{"formula": "Rh3B", "sg": "#44", "xc": "r2SCAN meta-GGA", "bare plasma frequency ωpl [eV]": 5.19, "square root of the mean-square Fermi velocity [×10⁵ m/s]": 3.36, "product of resistivity and mean free path [×10⁻¹⁶ Ω m²]": 6.96, "lowest Drude plasma frequency [eV]": 4.14, "largest principal value of ωp [eV]": 6.47, "ρ × λ (best axis) [×10⁻¹⁶ Ω m²]": 5.15}
{"formula": "CeMgPt", "sg": "#189", "xc": "r2SCAN meta-GGA", "Ce 5d contribution to N(EF) in states per eV per Ce atom": 1.25, "Ce 4f contribution to N(EF) in states per eV per Ce atom": 1.33, "Pt 5d contribution to N(EF) in states per eV per Pt atom": 0.14}
{"formula": "LaCeAg2O2Te2", "sg": "#99", "xc": "r2SCAN meta-GGA", "absolute local spin moment on Ce including SOC [μ_B]": 0.89}
{"formula": "ZrPdZn2", "sg": "P21/m", "xc": "r2SCAN meta-GGA", "absorptive part of the interband relative permittivity at 3 eV": 11, "absorptive part of the interband relative permittivity at 5 eV": 8.1}